DFT results

Task: estimate the GGA-PBEsol result for the (010) surface of PtNiGeSi (Pmc21) (17.7 Å film).
Answer: mean distance to the nearest neighbour 2.340 Å, distance between the film's outermost nuclei 16.16 Å and shortest distance between two atoms 2.294 Å

Q: What does MS2 give for a W-for-Mo substitution in Mo₂GaC MAX phase (P6₃/mmc) (25% W doping)?
A: The density of states within about 0.4 eV of the Fermi level is 0.575 states/eV per atom.

Q: What does r²SCAN give for the (110) Li₂IrGa surface (F-43m) (4.2 Å slab) (remark: doubtful: it includes the strain energy of another functional's geometry)?
A: The surface energy is 0.99 J/m2.

Task: estimate the SevenNet-0 (machine-learned potential) result for NiZnInSb (P3m1).
Answer: shear modulus (Hill average) 13.22 GPa, Young's modulus (Hill average) 37.23 GPa, elastic constant C11 88.09 GPa, elastic constant C12 59.34 GPa, elastic constant C13 50.94 GPa and elastic constant C33 112.7 GPa

Task: estimate the r²SCAN result for ZnSiN₂ (P2₁/c).
Answer: mean electronic relative permittivity 4.612 and long-wavelength refractive index (mean over directions) 2.147
In the lab, ZnSiN2 (Pna21) shows a refractive index of 2.205 (film, at 676.4 nm, along c, TE max guided mode, assumed to be n_z).

Task: estimate the PET-MAD-S 1.6+D3(BJ) (machine-learned potential) result for ordered SnSTe₀.₇₅Se₀.₂₅ (P3m1).
Answer: energy of formation -0.35 eV/atom

Task: estimate the GGA-PBE result for a neutral vacant Ga site (site 1 of 5) in ordered Ga₂.₅Al₀.₅N₂P (P3m1) (cell size N_atoms = 36).
Answer: mean outward shift of the defect site's first shell of neighbours -0.181 Å and largest shift of a host atom 0.534 Å

Task: estimate the PET-OMat-S (machine-learned potential) result for Mg₇Ge₇C₂N₁₂ (P-1) (near pair).
Answer: interaction energy of the pair (negative for attraction) 0.114 eV

Q: What does GGA-PBEsol give for the (110) ordered Mg₀.₅Cd₀.₂₅Zn₀.₂₅O surface (P4mm) (6.6 Å slab)?
A: The electron affinity is 3.53 eV.

Q: What does vdW-DF2 give for a neutral vacant Ca site in infinite-layer CaCuO₂ (32 atoms per supercell, pure elements as reference) (remark: doubtful: it includes the strain energy of another functional's geometry)?
A: The defect formation energy is 7.00 eV.

Task: estimate the DFT-LDA result for a neutral vacant O site (next to 1 Ga and 2 Sc) in ScGa₂AlO₆ (Cm) (30 atoms per supercell, pure elements as reference) (remark: doubtful: it includes the strain energy of another functional's geometry).
Answer: defect formation energy 5.34 eV

Task: estimate the r²SCAN result for the (110) AgCoAl surface (I4mm) (8.2 Å slab).
Answer: density of states within about 0.2 eV of the Fermi level 0.647 states/eV per atom

Task: estimate the GGA-PBE result for a (10-10) film of ZnTe (about 11 Å thick).
Answer: electron affinity 3.37 eV

Q: What does HSE give for the (11-20) surface of wurtzite AlAs (P63mc) (4.0 Å film)?
A: The electron affinity is 3.44 eV.
In the lab, AlAs (F-43m) shows an electron affinity of 3.5 eV (approximate value).

Q: What does GGA-PBEsol give for C substituting for N in willemite-II Si3N4 (I-43d) (1 in 16)?
A: The largest spin moment on one atom is 0.338 μB.

Q: What does PBE+D3(BJ) give for an atomically thin sheet of 2H-VS₂ (layer number N = 1)?
A: The cleavage energy is 0.55 J/m2.

Task: estimate the HSE06@PBE result for the (11-20) LaLuO₃ surface (P3m1) (7.5 Å slab).
Answer: ionization energy 5.47 eV

Q: What does r2SCAN+D3(BJ) give for a neutral vacant S site (next to 3 W) in TaWS₄ (P-6m2) (cell size N_atoms = 24)?
A: The density of states within about 0.4 eV of the Fermi level is 0.392 states/eV per atom.

Q: What does r²SCAN give for the (001) LaYO₃ surface (C2/m) (5.7 Å slab)?
A: The theoretical band gap is 3.84 eV.

Task: estimate the GGA-PBE result for the (0001) GaAlO₃ surface (R-3) (13.4 Å slab).
Answer: surface energy 0.92 J/m2

Q: What does DFT-LDA give for the (11-20) MgCdZnO₃ surface (P3m1) (6.3 Å slab) (remark: doubtful: it includes the strain energy of another functional's geometry)?
A: The surface energy is 1.55 J/m2.

Q: What does r²SCAN give for neutral H at an interstitial site in ordered Mg₁.₅Zn₀.₅In (P-62m) (cell size N_atoms = 36)?
A: The density of states within about 0.4 eV of the Fermi level is 0.382 states/eV per atom.

Task: estimate the GGA-PBE result for the (100) CoAsP surface (P2₁) (10.4 Å slab).
Answer: surface energy 1.00 J/m2

Q: What does revPBE+D3(BJ) give for a neutral vacant Te site (next to 1 Bi and 2 Sb) in a sheet of BiSbTe₃ (cell size N_atoms = 20) (remark: doubtful)?
A: The electron affinity is 4.20 eV.